Simulation summary

With LDA on rescaled PBEsol geometries, we obtain for the [11-2]-oriented open step edge on the (111) face of cobalt disilicide (fluorite structure, unreconstructed, full Si-Co-Si trilayer termination, single-layer step on vicinal (375), terrace width 9.4 Å, most stable edge in PBEsol at midpoint chemical potentials, lowest-coordinated edge atom 5-fold Si, 1 excess Si per period relative to bulk and terraces) (remark: the same calculation in r2SCAN+rVV10 missed its lab check) a ledge energy per edge period with μ at the mean of its pure-element bounds of 1406 meV, a ledge energy per unit length at the centre of the chemical potential window set by the pure elements of 217.1 meV/Å, a cobalt-rich step-edge formation energy per repeat (μ_Co at its pure-element value) of 1867 meV and a silicon-rich step-edge formation energy per repeat (μ_Si at its pure-element value) of 944 meV. Calculations on rock salt-type Al0.75Sc0.25N:Ga (50% of cations) (zero external stress, random alloy modelled by one Ga24Sc12Al12N48 SQS) with HSE06 on r²SCAN+rVV10 geometries (remark: not checked against measurements) yield a VBM relative to wurtzite, aligned at the anions of 0.68 eV and a conduction band minimum relative to that of the wurtzite phase, anion-aligned of -0.06 eV. Calculations on diffusion of interstitial Al in ordered Hf0.5Zr0.5O2 (Pc, No. 7) (an ordered alloy, path: the lowest for long-range travel along one line, charge +3) with PBEsol (remark: a rival form or path lies close; not checked against measurements) yield a migration volume (positive if pressure raises the barrier) of -2.3 Å^3, a rate of change of the diffusion barrier with equibiaxial tensile strain in the (001) plane of 80 meV/% and a dE_m/dε (uniaxial stress ∥ [100], tensile ε > 0) of 16 meV/%. With r²SCAN molecular dynamics, we obtain for the recoil ejection of SiCl from the surface of Cl-modified H-Si(111) (originally one H on each top Si, 7.8 Cl/nm² in place of H) (one run with SiCl recoiling as a unit at an initial 8.435 eV along the outward normal, bound to the surface by 3 Si–Si bonds, its Si starting 2.06 Å below the uppermost atom, 1.15 nm² supercell at 0 K) a mag. moment on the SiCl (atomic spheres, 140.08 fs) of 0.24 μB and a mag. moment on the SiCl (atomic spheres, 181.07 fs) of 0.26 μB. Calculations on the reaction OH* + BuPO3H2 → O2P(OH)Bu* + H2O (BuPO3H2 = butylphosphonic acid) on amorphous SiO2 with 4.1 OH per nm² (1.45 nm² cell) with rev-vdW-DF2//r²SCAN+rVV10 (remark: not checked against measurements; one patch of a glass that a learned potential made; the slab has a lower form) yield a reaction energy with the products still adsorbed, referenced to the separated reactants of -1.16 eV, a ΔE, separated reactants → separated products of -0.80 eV and a gaseous product desorption energy of 0.36 eV. Calculations on diffusion of interstitial F in nickel monosilicide (Pnma, No. 62) (kick-out path with F replacing Si, parallel to [100], the direction of lowest diffusivity) with r²SCAN+rVV10 + harmonic transition-state theory on rescaled r²SCAN geometries and vibrations (remark: not checked against measurements; most of the impurity would be trapped at vacancies, so a measured diffusivity would be lower) yield a log₁₀[D(100 °C)/(m² s⁻¹)] of -17.2, a log₁₀[D(400 °C)/(m² s⁻¹)] of -12.5, a log₁₀[D(800 °C)/(m² s⁻¹)] of -10.4, an activation energy for diffusion from the Arrhenius slope at 400 °C of 0.77 eV and a log10 D_0 (D_0 in m²/s, T = 400 °C) of -6.7. With LAK on r²SCAN geometries, we obtain for a Zn atom (bonded to 4 O; 2.58 Å from the defect) at an O vacancy (charge +2; the missing O was bonded to 1 In and 2 Zn; nearest metals In at 2.3 Å, Zn at 2.6 Å, Zn at 2.9 Å, Zn at 2.9 Å and Zn at 3.1 Å) in amorphous oxide with a metal composition of In:Ga:Zn = 1:3:6 (remark: such values missed their lab check; a learned potential made the glass) a ⁶⁷Zn quadrupolar coupling constant C_Q of 37.1 MHz. With dielectric-dependent range-separated hybrid r²SCAN, we obtain for free-standing monolayer 2H-WS2 a theoretical energy gap of 2.93 eV.